First-principles data

| formula | case | theory | remark | NQCC C_Q for Ga-71 [MHz] |
|---|---|---|---|---|
| amorphous InGaZnO4 of low density (4.75 g/cm³) | Ga atom (bonded to 4 O at 1.80 to 1.88 Å) (the higher in coupling of 2 such), defect-free, quenched sample 4 | HSE06 on r²SCAN geometries | such values missed their lab check; a learned potential made the glass | -16.8 |